Computed values

| Compound | System | Functional | Ge-Cl distance (breaking bond) [Å] | Ge-Cl Mayer bond order (breaking bond) | Ge-Si distance (forming bond) [Å] | Ge-Si Mayer bond order (forming bond) | Si-Cl distance (forming bond) [Å] | Si-Cl Mayer bond order (forming bond) |
|---|---|---|---|---|---|---|---|---|
| transition structure for the gas-phase insertion reaction between GeCl4 and SiHCl to give GeCl3SiHCl2 | singlet path | ωB97X-D3(BJ) | 2.20 | 0.82 | 2.83 | 0.39 | 2.58 | 0.41 |